Calculated properties

When AgSb in P2_1/m, no. 11 is calculated with GGA-PBEsol, the density is 8.851 g/cm³, the mean distance to the nearest neighbour is 2.874 Å, the lattice constant a is 4.785 Å, the lattice constant b is 3.270 Å, the lattice constant c is 5.687 Å and the β of the conventional cell is 104.5 °.

When MgSc2HfO6 in R3, no. 146 is calculated with HSE06, the density is 5.580 g/cm³, the mean distance to the nearest neighbour is 2.048 Å, the lattice constant a is 5.309 Å, the lattice constant c is 14.22 Å and the mean distance from the Sc site to its 6 nearest neighbours is 2.126 Å.

When Ti4Ta3VMn2 in Amm2 is calculated with GGA-PBEsol, the density is 9.906 g/cm³, the mean distance to the nearest neighbour is 2.640 Å, the lattice constant a is 4.261 Å, the lattice constant b is 4.262 Å, the lattice constant c is 16.53 Å and the mean distance from V to its 14 nearest neighbours is 2.938 Å.

When Ba5SrZn2 in I4/mmm is calculated with r²SCAN, the density is 3.899 g/cm³, the mean distance to the nearest neighbour is 3.659 Å, the lattice constant a is 5.908 Å, the lattice constant c is 22.08 Å, the mean distance from Sr to its 12 nearest neighbours is 4.503 Å and the mean distance from Ba to its 12 nearest neighbours is 4.140 Å.

When Ge2Se3S in Fmm2, no. 42 is calculated with GGA-PBEsol, the density is 5.464 g/cm³, the mean distance to the nearest neighbour is 2.466 Å, the lattice constant a is 6.911 Å, the lattice constant b is 8.544 Å, the lattice constant c is 8.528 Å and the mean distance from the Ge site to its 8 nearest neighbours is 2.916 Å.

When CoSn4 in Ccce, no. 68 is calculated with GGA-PBEsol, the density is 8.201 g/cm³, the mean distance to the nearest neighbour is 2.655 Å, the lattice constant a is 6.182 Å, the lattice constant b is 11.45 Å, the lattice constant c is 6.110 Å and the mean distance from the Co site to its 8 nearest neighbours is 2.662 Å.

We ran r²SCAN on Fr2MnI4Cl2 in I4/mmm, no. 139 and found that its density is 4.919 g/cm³, its mean distance to the nearest neighbour is 2.871 Å, its lattice constant a is 7.872 Å, its lattice constant c is 11.76 Å, its mean distance from Cl to its nearest neighbour is 2.274 Å and its mean distance from I to its nearest neighbour is 2.758 Å.

When Al3B2N4Sb in R3m, no. 160 is calculated with r²SCAN, the density is 4.081 g/cm³, the mean distance to the nearest neighbour is 1.789 Å, the lattice constant a is 2.905 Å, the lattice constant c is 46.83 Å and the mean distance from the N site to its first shell of neighbours is 1.755 Å.

When Ga2Al3As5 in R3m is calculated with r²SCAN, the density is 4.327 g/cm³, the mean distance to the nearest neighbour is 2.455 Å, the lattice constant a is 4.013 Å, the lattice constant c is 49.12 Å and the mean distance from the As site to its 4 nearest neighbours is 2.457 Å.

We ran r²SCAN on AgCdPO4 in I-4 and found that its density is 4.737 g/cm³, its mean distance to the nearest neighbour is 1.751 Å, its lattice constant a is 5.454 Å, its lattice constant c is 7.431 Å and its mean distance from the Ag site to its 4 nearest neighbours is 2.359 Å.

In experiments on Ni2Al3 (hexagonal, P-3m1), the density is 4.76 g/cm³. When Ni2Al3 in I4/mmm, no. 139 is calculated with r²SCAN, the density is 5.283 g/cm³, the mean distance to the nearest neighbour is 2.455 Å, the lattice constant a is 2.956 Å, the lattice constant c is 14.27 Å and the mean distance from the Ni site to its 8 nearest neighbours is 2.490 Å.

When HfRhBi in F-43m is calculated with r²SCAN, the density is 12.55 g/cm³, the mean distance to the nearest neighbour is 2.762 Å, the lattice constant a is 6.379 Å and the mean distance from the Rh site to its 8 nearest neighbours is 2.762 Å.

We ran r²SCAN on LiPdP in F-43m, no. 216 and found that its density is 5.396 g/cm³, its mean distance to the nearest neighbour is 2.434 Å, its lattice constant a is 5.622 Å and its mean distance from the Li site to its 4 nearest neighbours is 2.434 Å.

When Cd3HgSb4As4 in R3m, no. 160 is calculated with GGA-PBEsol, the density is 7.502 g/cm³, the mean distance to the nearest neighbour is 2.803 Å, the lattice constant a is 7.706 Å, the lattice constant c is 17.10 Å, the mean distance from Hg to its 6 nearest neighbours is 3.022 Å and the mean distance from Cd to its 6 nearest neighbours is 3.008 Å.

We ran r²SCAN on B5N4Sb in I-4, no. 82 and found that its density is 4.797 g/cm³, its mean distance to the nearest neighbour is 1.658 Å, its lattice constant a is 6.345 Å, its lattice constant c is 3.986 Å and its mean distance from the Sb site to its 4 nearest neighbours is 2.056 Å.

When Sc2AgGa3 in P3m1, no. 156 is calculated with r²SCAN, the density is 6.131 g/cm³, the mean distance to the nearest neighbour is 2.669 Å, the lattice constant a is 4.337 Å, the lattice constant c is 6.768 Å and the mean distance from the Ag site to its 10 nearest neighbours is 2.845 Å.

When ZnIn2SnN4 in Pmm2, no. 25 is calculated with r²SCAN, the density is 6.680 g/cm³, the mean distance to the nearest neighbour is 2.067 Å, the lattice constant a is 3.462 Å, the lattice constant b is 6.939 Å, the lattice constant c is 4.861 Å and the mean distance from In to its 4 nearest neighbours is 2.161 Å.

When RhIr2 in P-3m1, no. 164 is calculated with r²SCAN, the density is 19.22 g/cm³, the mean distance to the nearest neighbour is 2.705 Å, the lattice constant a is 2.707 Å, the lattice constant c is 6.636 Å and the mean distance from the Rh site to its 12 nearest neighbours is 2.709 Å.

We ran r²SCAN on LiAg2In3O6 in C2/m, no. 12 and found that its density is 6.354 g/cm³, its mean distance to the nearest neighbour is 2.040 Å, its lattice constant a is 5.704 Å, its lattice constant b is 9.882 Å, its lattice constant c is 6.440 Å and its β of the conventional cell is 107.3 °.

When KNS3 in R3m, no. 160 is calculated with r²SCAN, the density is 2.051 g/cm³, the mean distance to the nearest neighbour is 1.995 Å, the lattice constant a is 6.608 Å, the lattice constant c is 9.590 Å and the mean distance from the K site to its 16 nearest neighbours is 3.561 Å.

We ran r²SCAN on Ba2Sc2O5 in C2/m, no. 12 and found that its density is 4.960 g/cm³, its mean distance to the nearest neighbour is 2.129 Å, its lattice constant a is 11.75 Å, its lattice constant b is 4.220 Å, its lattice constant c is 6.294 Å and its β of the conventional cell is 107.4 °.

When La2PtSe in R-3m, no. 166 is calculated with r²SCAN, the density is 7.995 g/cm³, the mean distance to the nearest neighbour is 3.020 Å, the lattice constant a is 4.215 Å, the lattice constant c is 22.35 Å and the mean distance from the Pt site to its 6 nearest neighbours is 2.974 Å.

We ran r²SCAN on Na3AgI3Br in Pm-3m, no. 221 and found that its density is 4.333 g/cm³, its mean distance to the nearest neighbour is 3.126 Å, its lattice constant a is 6.251 Å and its mean distance from the I site to its 6 nearest neighbours is 3.126 Å.

We ran HSE06 on Cd2ZnS2Te in I-4m2, no. 119 and found that its density is 5.057 g/cm³, its mean distance to the nearest neighbour is 2.525 Å, its lattice constant a is 4.209 Å, its lattice constant c is 17.87 Å and its mean distance from the Zn site to its 4 nearest neighbours is 2.414 Å.